DFT results

DFT-r2SCAN run on crystalline Ti3Ir on top of a-ZrO2, interfacial oxygen 2 nm⁻² (remark: a learned potential made the glass) finished: Φm,vac (separated metal slab) = 4.132 eV, work of separation with slabs frozen at the interface geometry = 4.935 J/m2
DFT-r2SCAN run on Ti in hcp Co at 600 K finished: grain-boundary segregation free energy ΔG_seg = -0.354 eV, segregation energy at the most favorable site = -0.365 eV, solute misfit volume = 4.469 Å³
HSE06 with r2SCAN's spin-orbit shift run on MoSSe/antimonene bilayer finished: calculated energy gap of antimonene = 1.466 eV, calculated energy gap of MoSSe = 1.938 eV
r2SCAN with HSE06 band edges run on Ga on Ga2AsSb(110) (remark: this method failed a lab check: a barrier's change between two contacts on one III–V crystal; this method failed a lab check: a barrier's change between two nitrides or other such compounds on Si or Ge) finished: n-type Schottky barrier height = 0.31 eV, p-type Schottky barrier height = 0.10 eV
DFT-r2SCAN run on α-FeSi2 on H-terminated diamond(110) finished: interface energy E_int = 1.29 J/m2
r2SCAN+rVV10 with HSE06 band edges run on Au(001) bonded to CaTiO3(100) (orthorhombic perovskite structure) finished: n-type Schottky barrier height = 0.51 eV
r2SCAN+rVV10 with HSE06 band edges run on Fm-3m Li2Te(111) on I41/amd TiO2(112) finished: valence band discontinuity ΔEv (positive if higher in Li2Te) = 3.35 eV, conduction band discontinuity ΔEc (positive if higher in Li2Te) = 2.68 eV
DFT-HSE06 run on Pd(001)/GaAs(001) interface with C on the As site, 1.56×10¹⁴ cm⁻² (remark: an idealized interface; the same calculation in r2SCAN failed its lab check on Si and Ge) finished: energy at the As site in bulk GaAs relative to the main interface site = 0.91 eV, E(As site, 4th atomic layer of GaAs) − E(main interface site) = 0.43 eV, energy at the As site in the second atomic layer of GaAs relative to the main interface site = 0.00 eV
r2SCAN+rVV10 run on P2/c MgWO4(010) on Aea2 Si2CN4(100) finished: ideal work of separation (W_sep) = 1.28 J/m2, shortest distance across the interface = 1.72 angstrom, interfacial dipole = -1.71 eV
r2SCAN with HSE06's opening run on amorphous SiO2/largely crystalline HfO2 with an oxide layer of 50% Mg and 50% Nb, at 10.9×10¹⁴ cations/cm² (remark: a learned potential made the glass; this method failed its lab check) finished: calculated energy gap of the slab = 4.095 eV
r2SCAN+rVV10 with HSE06 band edges run on LiC(011)/rhombohedral Ga2O3(01-12) heterostructure finished: valence band discontinuity ΔEv (positive if higher in LiC) = 0.18 eV, conduction band discontinuity ΔEc (positive if higher in LiC) = 0.18 eV
r2SCAN+rVV10 run on Ru(0001) on LaScO3(100) (orthorhombic perovskite structure) (remark: this method failed a lab check: a work of adhesion's change between two substrates) finished: separation work = 1.76 J/m2, work of adhesion (capped at twice the metal surface energy) = 1.76 J/m2, wetting angle = 117 degrees